DFT results

r²SCAN+rVV10+SOC predicts that In substituting for Sn (next to 2 Ge and 2 Si) in SnGe4Si (P1) (1 in 4) (remark: doubtful: it includes the strain energy of another functional's geometry) has a substitutional energy of 0.4 eV. LDA gives a substitutional Sb impurity at the Ge site (Sb_Ge) in La2Ni4GeP3 (P-4m2) (1-in-4 replacement) (remark: doubtful: it includes the strain energy of another functional's geometry) a substitutional energy of 1.0 eV.